indium nitride InN, +1.5% shear deformation between [11-20] and [0001] | PBEsol | lowest optical phonon at the zone centre (negative if imaginary) 83.70 cm⁻¹
MgZnIn4N4F4 (F-43m) | SevenNet-0 (machine-learned potential) | lowest optical phonon at the zone centre (negative if imaginary) 13.30 cm⁻¹
ordered H2Mg0.5Zn0.5O2 (C2/m), -0.75% [010] uniaxial strain | PBE+D3(BJ) | lowest optical phonon at the zone centre (negative if imaginary) 142.2 cm⁻¹
alpha-Pt2Si, (001)-plane biaxial strain: +1% | PBEsol | lowest optical phonon at the zone centre (negative if imaginary) 143.3 cm⁻¹
ordered PbSe0.25S0.25Te0.5 (P4/mmm) | PET-OMAD-S (machine-learned potential) | lowest optical phonon at the zone centre (negative if imaginary) -80.63 cm⁻¹
Ti-Ta-Al compound TiTaAl2 (P4/mmm) | PET-OMAD-S (machine-learned potential) | lowest optical phonon at the zone centre (negative if imaginary) 214.5 cm⁻¹
ordered SrZr0.5Ti0.5O3 (I4/m) | PBEsol | lowest optical phonon at the zone centre (negative if imaginary) -31.99 cm⁻¹ | mean electronic relative permittivity 5.388 | long-wavelength refractive index (mean over directions) 2.321 | birefringence (extraordinary less ordinary index) 0.020
GeSSe, sheet | PBE | lowest optical phonon at the zone centre (negative if imaginary) 122.8 cm⁻¹
ordered Ga0.5Al0.5As (P3m1), ε_biax = +2% in the (0001) plane, all other strains zero | AM05 | lowest optical phonon at the zone centre (negative if imaginary) 63.83 cm⁻¹
zirconium sulfide ZrS (P63/mmc) | MACE-MPA-0 (machine-learned potential) | lowest optical phonon at the zone centre (negative if imaginary) 150.3 cm⁻¹
ordered Cd0.25Hg0.25Zn0.5Te (P3m1) | PET-OMAD-S (machine-learned potential) | lowest optical phonon at the zone centre (negative if imaginary) 20.58 cm⁻¹
ordered PbS0.125Se0.875 (Pmmm) | LDA | lowest optical phonon at the zone centre (negative if imaginary) 29.37 cm⁻¹
silver copper chloride AgCuCl2 (R3m) | PET-OMAD-S (machine-learned potential) | lowest optical phonon at the zone centre (negative if imaginary) 26.29 cm⁻¹
ordered Ge0.2Si0.8C (I-4) | PBEsol | lowest optical phonon at the zone centre (negative if imaginary) 276.9 cm⁻¹ | mean electronic relative permittivity 7.286 | long-wavelength refractive index (mean over directions) 2.699
Ga4PAs3 (Amm2), -1.5% biaxial strain in the (001) plane | GFN1-xTB (tight binding) | lowest optical phonon at the zone centre (negative if imaginary) 47.32 cm⁻¹
In4Ga2N3As3 (Cm) | PET-MAD-S 1.6 (machine-learned potential) | lowest optical phonon at the zone centre (negative if imaginary) 48.25 cm⁻¹